According to r²SCAN+rVV10, amorphous 61SiO₂–22Al₂O₃–17.1TiO₂ (mol%) (remark: a learned potential made the glass) has a harmonic specific heat at 500 K of 0.955 J/g·K and a harmonic specific heat at 600 K of 1.01 J/g·K.
According to r²SCAN+rVV10, amorphous 82.4SiO₂–17.6Y₂O₃ (mol%) (remark: a learned potential made the glass) has a harmonic specific heat at 500 K of 0.764 J/g·K and a harmonic specific heat at 600 K of 0.807 J/g·K.
At the r²SCAN+rVV10 level, a-Si₀.₇₂Ca₀.₁₇B₀.₁₁O₀.₅₆₂N₀.₈₀₉ (remark: a learned potential made the glass) shows a harmonic specific heat at 500 K of 0.955 J/g·K and a harmonic specific heat at 600 K of 1.02 J/g·K.
At the r²SCAN level, amorphous Zr70B30 (remark: a learned potential made the glass) shows a harmonic specific heat at 100 K of 0.194 J/g·K, a harmonic specific heat at 150 K of 0.249 J/g·K, a harmonic specific heat at 200 K of 0.283 J/g·K, a harmonic specific heat at 250 K of 0.306 J/g·K, a harmonic specific heat at 300 K of 0.321 J/g·K and a harmonic specific heat at 400 K of 0.340 J/g·K.